4H-carborundum, complex formed by P substituting for Si and a N interstitial, 4H polytype, charge +1, spin 1/2, on the quasi-cubic site of Si, about C1 symmetry, nucleus: C with 1 N at 1.36 Å, 1 P at 1.73 Å and 1 Si at 1.82 Å, with the most spin by DD-PBE0 on HSE06 geometries → A_iso(¹³C) 64.0 MHz, dipolar ¹³C hyperfine coupling constant T (A∥ = a_iso + 2T) 64.0 MHz, Voronoi atomic spin population ρ 0.639 electrons